Calculations on the reaction MoO2Cl2 → MoO2Cl* + Cl* at a full inhibitor layer of butanal (bound by butanal → C4H7O* + ½ H2; 3.8 per nm²) on clean Ru(0001) (in-plane cell area 1.57 nm²) with optB88-vdW//r²SCAN+rVV10 (remark: not checked against measurements) yield a reaction energy to the adsorbed products, relative to the separated reactants of -1.46 eV.